| Crystal | Space group | System | Functional | Remark | Result |
|---|---|---|---|---|---|
| O vacancy with added H near the interface of orthorhombic Hf0.5Zr0.5O2(100) on amorphous SiO2 | - | d_int = 1.9 Å (in a-SiO2, from interface #1) | HSE06 | one site in one model; the passivant doesn't stay bonded at the defect; not checked against measurements | energy gain on capture of a free H atom (positive if bound) without change of the charge state +1 5.11 eV; binding energy (positive if bound) relative to a free H atom (Fermi level at mid-gap of orthorhombic Hf0.5Zr0.5O2) 3.48 eV |
| bare Si(100)-p(2×2) surface with asymmetric dimers | - | one impact of a neutral 25 eV N atom, at normal incidence, lateral offsets 1.79 Å from Si at the top and 0.84 Å from Si 1.4 Å down from the top, surface at 0 K | r2SCAN molecular dynamics | not checked against measurements; not converged with the k-mesh; one trajectory, not a mean | relaxed N depth below the highest host atom (negative above), for the N that stays 2.7 Å; number of unrestored bonds in the slab between the remaining atoms, after relaxing 14; number of new slab bonds among the atoms that stay, after relaxing 15 |
| partially F-substituted Ge(100)-(2×1):H (one H per dimer atom, 3.1 H nm⁻² exchanged for F) | - | removal of one surface atom as GeF2(g), surface unit cell of 1.28 nm² | r2SCAN+rVV10 | not checked against measurements; an upper bound | E_rem, lowest value among the sites found, any ligands sourced from the surface 3.85 eV |
| reaction [Sc(SO4)(H2O)5]⁺ + H2O = [Sc(SO4)(OH)(H2O)5] + H⁺ in water | - | ligand, in any protonation state: sulfate | ωB97M-V/SMD//B3LYP-D4 with 12 explicit outer waters | this method missed its lab check; the method's mean absolute error on like measurements is 1.6 log units | pKa (25 °C) 6.9; standard reaction free energy ΔG° at 25 °C 39.5 kJ mol⁻¹ |
| gaseous AsCl2(NHtBu) | - | name: (tert-butylamino)dichloroarsine | G0W0@ωB97X-D3(BJ)//ωB97X-D3(BJ) | - | E_B of occupied level 1 (numbered from the HOMO, degenerate levels grouped) 9.6 eV; E_B of occupied level 2 (numbered from the HOMO, degenerate levels grouped) 10.2 eV; E_B of occupied level 3 (numbered from the HOMO, degenerate levels grouped) 11.1 eV; E_B of occupied level 4 (numbered from the HOMO, degenerate levels grouped) 11.6 eV; E_B of occupied level 5 (numbered from the HOMO, degenerate levels grouped) 11.7 eV; E_B of occupied level 6 (numbered from the HOMO, degenerate levels grouped) 12.3 eV |
| BP (space group F-43m) doped with Te to 2.7×10²¹ cm⁻³ (6.25% substitution of P) | - | ordered neutral dopants, r2SCAN lattice parameters of the pristine host, site symmetry -43m | r2SCAN | not checked against measurements | avg. NN bond length at the Te atom 2.178 Å; off-centre displacement of tellurium 0.00 Å; average distance from the original host atom to its nearest neighbors before substitution 1.964 Å |
| amorphous indium aluminum oxide (In:Al = 2:1 in atomic ratio) with interstitial hydrogen | - | - | HSE06 | a learned potential made the glass; probably too shallow; leaves out levels buried in the valence band | site-to-site standard deviation of the filled Kohn-Sham H level, q = -1 0.20 eV |
| aqueous-phase Si-O bond scission by H3PO4 in the SiGe oxide model cluster SiF3-OGe(OH)3 | - | 3 additional explicit H₂O, etchant at 1 mol L⁻¹, associative reaction path | B3LYP-D4/C-PCM | this method missed its lab check | free energy rise between the two structures that determine the ωB97M-V barrier (25 °C) 42.4 kJ mol⁻¹ |
| cubic BeSe | F-43m, no. 216 | (111) cleavage, complementary Be- and Se-terminated surfaces, initial interplanar distance 2.24 Å at the cleavage plane | r2SCAN | - | largest site magnetic moment with the two halves pulled rigidly apart by 2.6 Å 0.08 μ_B; largest site magnetic moment with the two halves pulled rigidly apart by 3.6 Å 0.11 μ_B |
| amorphous ternary oxide containing gallium and zinc in a mole ratio of 1 to 2 | - | Ga atom (bonded to 4 O; 3.57 Å from the defect) at interstitial H (charge -1; as H on metal; nearest metals Zn at 1.6 Å, Zn at 1.6 Å, Ga at 3.0 Å, Zn at 3.5 Å and Zn at 3.6 Å) | r2SCAN | not checked against measurements; a learned potential made the glass; usually not the lowest form at this charge; includes a lasting rearrangement of the glass; without the cell's charged background, about 0.2 eV higher per unit of positive charge; with the core hole its sign may differ | initial-state ΔBE(Ga 1s) vs. the Ga mean in the defect-free film 0.26 eV; ΔE_B(Ga 1s, initial state) with respect to the same site in the defect-free cell 0.17 eV |
| gas-phase dissociation SiCl3(iPr-amd) → SiCl3 + iPr-amd | - | iPr-amd: N,N'-diisopropylacetamidinato | B2GP-PLYP-D3(BJ)//ωB97X-D3(BJ) | not checked against measurements | BDE at 0 K 4.39 eV |
| α-cristobalite SiO2(101) with a single-silanol density of 4.9 nm⁻² | - | band of the symmetric Al-C stretch of CH3 bonded to Al (one mode per cell) at the reacting site after the step Hf-O-H* + AlMe3 → Hf-O-AlMe2* + CH4 (earlier: HfCl4 binds at O-H and loses Cl as HCl, then H2O replaces the grafted group's Cl with OH, releasing HCl (three times)), 1.6 nm² supercell | PBEsol | such values missed their lab check in r2SCAN+rVV10; the product may have lower forms | ω_harm 556 cm^-1 |
| α-quartz GeO2 | - | Au_i center | HSE06 | a lower state may be missing; this method missed its lab check | lowest charge state that is stable -1 e |
| the reaction SiIOCH(CH2N(CH3)2)(CH3)* → SiOCH(CH2N(CH3)2)(CH3)* + I* on Ni/Si-terminated NiSi(010) (axes b < a < c) | - | - | optB88-vdW//rev-vdW-DF2 | not checked against measurements | energy of reaction with all species adsorbed separately -0.12 eV |
| HfZrO4 | Pc, no. 7 | Sc_Hf center, polar orthorhombic phase, Hf and Zr in alternate (001) planes, charge +1, spin 1, about C1 symmetry, nucleus: O with 1 Sc at 2.15 Å, 1 Hf at 2.25 Å and 1 Zr at 2.27 Å, with the most spin, mean of 2 alike | DD-PBE0 on HSE06 geometries | a lower, rearranged state exists | ¹⁷O hyperfine coupling (A_xx + A_yy + A_zz)/3 -21.2 MHz; anisotropic ¹⁷O hyperfine coupling constant b (A∥ = a + 2b) -58.9 MHz; electric quadrupole interaction constant eQV_zz/h of O-17 -13.3 MHz; integrated spin magnetization in the atom's Voronoi volume 0.788 electrons |
| tetragonal BaTiO3 | P4mm, no. 99 | tetragonal perovskite, uniaxial tension along [101], other stresses relaxed | r2SCAN | in r2SCAN the structure is unstable, or nearly so, even before it's strained | volumetric strain at a tensile strain of 10% 8.2 %; volumetric strain at a tensile strain of 12.5% 10.4 % |